First-principles data

## a-SiO2 (1.4 free OH nm⁻²), etch step (*O)3Si(OH) + HF(g) + H2O(g) → (*O)2SiF(OH) + *OH + H2O(g) (HF breaking the Si-O back bond, with H2O as the proton's relay), at the Si that starts bonded to O at 1.62, O at 1.63, O at 1.65 and O at 1.66 Å, whose 1.66 Å bond breaks, 1.45 nm² cell
r2SCAN+rVV10 results
remark: this method missed its lab check on barriers; a lower adsorbed state, with the proton already passed, may exist; one patch of a glass that a learned potential made; one site of one small amorphous model; the surface is metastable, as it has a lower form
activation barrier (from the adsorbed state): 0.45 eV

## Si(111):H with one H per top Si, etch step (*Si)SiBr3 + Br(g) → *Si• + SiBr4(g) (Br• breaking the last Si-Si back bond), 1.15 nm² cell
r2SCAN+rVV10 results
remark: this method missed its lab check on barriers; a barrierless path may exist; its electronic state is in doubt; semilocal DFT tends to lower or remove radicals' barriers
activation barrier (from the adsorbed state): 0.39 eV
reverse barrier (from the adsorbed products): 1.35 eV
overall barrier (largest rise from any state to a later one, desorption included): 0.39 eV

## H-terminated Si(001)-(2×1), reaction GeCl2(g) + H* → GeHCl2* (insertion in a surface bond) at a surface Ge atom next to Si, 2.36 nm² cell
RPBE//r2SCAN+rVV10 results
remark: not checked against measurements
activation barrier (from the adsorbed state): 1.06 eV
transition-state energy (relative to the separated reactants): 1.32 eV
reverse barrier: 1.65 eV
overall barrier (largest rise from any state to a later one): 1.32 eV

## amorphous Si3N4 with 4.3 NH2 and 4.3 NH per nm², reaction N-H* + Hf(NMe2)4 → N-Hf(NMe2)3* + HNMe2 (first ligand exchange), 1.16 nm² cell
rev-vdW-DF2//r2SCAN+rVV10 results
remark: r2SCAN+rVV10 missed its lab check on barriers; a more strongly bound state lies off this path; its edge-sharing tetrahedra may be unusually reactive; one patch of a glass that a learned potential made
activation barrier (from the adsorbed state): 0.34 eV